| compound | symmetry | case | method | remark | computed largest spacing between adjacent energy levels near the Fermi level [eV] | computed ε(lowest unoccupied) − ε(highest occupied) [eV] | net spin magnetisation per cell [μ_B] | maximum site-projected spin moment [μ_B] |
|---|---|---|---|---|---|---|---|---|
| Ta2VO6 | P42/mnm | Te substituting for Ta, 12.5% Te | HISS | not the ground state; doubtful: the cell isn't fully relaxed | 2.044 | 2.044 | 11 | 2.419 |